Simulation summary

bare Rh(111) slab, surface Rh atom (bonded to H and 9 Rh, and to C and Co of the adsorbate; 0.1 Å above the adsorbate-free surface's top heavy atom) beside reacted dicobalt hexacarbonyl tert-butylacetylene (split into C10H10Co2O4 (on Rh) and 2 × CO (on Rh)), coverage 1.01 per nm² by r2SCAN on r2SCAN+rVV10 geometries (remark: other products may be lower) -> Bader charge of Rh (ground state) 0.03 e, Bader charge of Rh (with the core hole, counting its charge) -0.09 e
amorphous 4:2:3 indium-gallium-zinc oxide, O atom (neighbours Ga at 1.81 Å (which has 4 O), Zn at 1.92 Å (4 O), In at 2.23 Å (5 O); 3.45 Å from the defect) at an O vacancy (charge 0; the missing O was bonded to 2 In and 2 Zn; nearest metals In at 1.7 Å, In at 2.2 Å, Zn at 2.2 Å, Zn at 2.6 Å and In at 3.4 Å), 1 eV broadening, energy scale calibrated to ZnO's measured peak by LAK with a full core hole on r2SCAN geometries (remark: such values missed their lab check; a learned potential made the glass) -> onset of the O K-edge absorption (where the cross-section reaches 0.25 Mb) 531.66 eV, centroid of the O K-edge absorption (over 528 to 548 eV) 538.48 eV, peak energy of the O K-edge absorption (1st of 3 peaks) 535.8 eV, peak energy of the O K-edge absorption (2nd of 3 peaks) 543.0 eV, peak energy of the O K-edge absorption (3rd of 3 peaks) 545.9 eV
W_Mo point defect in suspended monolayer 2H-MoTe2 by r2SCAN+rVV10 (remark: not checked against measurements) -> formation energy when neutral (from bcc W and bcc Mo) 0.66 eV
gas-phase reaction AlMe3(CO) → AlMe3 + CO by a collision-limit estimate on ωB97M-V//PBE0-D3(BJ) (remark: not checked against measurements; at the collision or kT/h limit) -> log10 of an upper bound on the high-pressure rate constant in s⁻¹ (200 °C) 13.0
formation of [Ge(H2SiO4)(OH)4]²⁻ and 2 H2O from [Ge(OH)6]²⁻ and H4SiO4 in aqueous solution, ligand, in any protonation state: silicate by ωB97M-V/C-PCM//B3LYP-D4 with no outer waters (remark: not checked against measurements, and ωB97M-V/SMD's mean absolute error on binding constants is 8.1 log units) -> log10 of the equilibrium constant at 25 °C 9.4
ordered Hf0.5Zr0.5O2 (space group Pc), Ga incorporated on the Hf sublattice (Ga_Hf), net spin 0 μB at charge -1 and 1 μB at charge -2 by DD-r2SCAN (remark: one charge is never the lowest (negative U); from an extrapolated curve; such barriers missed their lab check, and real ones can be far lower) -> classical capture barrier from the configuration-coordinate curves (electron capture at charge -1) 0.16 eV, Marcus capture barrier (electron capture at charge -1) 0.15 eV
amorphous 1:3:6 indium-gallium-zinc oxide, O atom (bonded to 1 Ga and 2 Zn; 3.48 Å from the defect) at an O vacancy (charge +2; the missing O was bonded to 1 Ga and 3 Zn; nearest metals Zn at 2.1 Å, Ga at 2.3 Å, Zn at 2.5 Å, Zn at 2.6 Å and Zn at 3.1 Å) by LAK on r2SCAN geometries (remark: such values missed their lab check; a learned potential made the glass; includes a lasting rearrangement of the glass) -> quadrupole coupling C_Q of ¹⁷O 5.08 MHz
interstitial H atom close to the interface between SiO2 and 4H-SiC(1-100), 0.9 Å into the amorphous SiO2 from interface 1, bonded to 1 O at charge +1, bonded to 1 O at charge -1, Fermi level at the VBM of 4H-SiC, against H2 molecules by HISS (remark: one site in one model; not checked against measurements) -> formation energy (charge +1) -1.61 eV
α-cristobalite SiO2(101) with 4.9 single Si-OH groups per nm², reaction O-Hf(NEtMe)3* + AcOH → O-Hf(NEtMe)2(OAc)* + HNEtMe (co-reactant's ligand exchange; following O-H* + Hf(NEtMe)4 → O-Hf(NEtMe)3* + HNEtMe; the grafted Hf is bonded to one O and one OH of the surface), 1.63 nm² cell by HSE06-D3(BJ)//r2SCAN+rVV10 (remark: not checked against measurements; includes a rearrangement after desorption; other bonds change too) -> desorption energy of the gaseous product -0.22 eV
wurtzite aluminum nitride, Na incorporated on the Al sublattice (Na_Al), charge -2, atom: N with 3 Al at 1.80 to 1.81 Å and 1 Na at 2.17 Å, 2.2 Å from the defect by HSE06 ΔSCF on r2SCAN geometries (remark: such values missed their lab check) -> core-level N 1s binding-energy shift (relative to the perfect crystal) -2.30 eV
H_O defect, a single H in place of O, in a-In2O3 by HSE06 (relaxed in HSE06) (remark: a learned potential made the glass; not checked against measurements; in r2SCAN it would probably ionise first at some sites) -> standard deviation over sites of the lowest single-hop barrier (charge +1, from H on metal to a hydroxyl) 0.27 eV
Ca4Pd4Si3 (space group C2/c), r2SCAN structure, axes b < c < a by r2SCAN meta-GGA -> mean Fermi velocity 4.20 ×10⁵ m/s
gas-phase reaction BCl3(NH3) → BCl3 + NH3 by a collision-limit estimate on ωB97M-V//PBE0-D3(BJ) (remark: not checked against measurements) -> log10 of an upper bound on the high-pressure rate constant in s⁻¹ (200 °C) 6.8, log10 of an upper bound on the high-pressure rate constant in s⁻¹ (300 °C) 8.7, log10 of an upper bound on the high-pressure rate constant in s⁻¹ (400 °C) 10.0
antipolar Pbca phase of HfO2 with Dy substituted on 12.5% of the cation sites and 3.12% of the O sites vacant for charge compensation, stress-free, one quasi-random Hf28Dy4O62 cell by DFT-LDA (remark: not checked against measurements; 4f levels left out) -> calculated band gap (counting any defect levels) 3.82 eV
h-BN-like bulk AlN (layers kept flat) with 25 cat.% In overall and alternating In-containing and In-free basal planes, stress-free, Al36In12N48 cell by r2SCAN+rVV10 -> mean Bader charge of Al 2.51 e, mean Bader charge of In 1.68 e, mean Bader charge of N -2.30 e
gaseous CF3C≡CF, name: tetrafluoropropyne by r2SCAN-D4//ωB97X-D3(BJ) -> adiabatic ionization energy 11.26 eV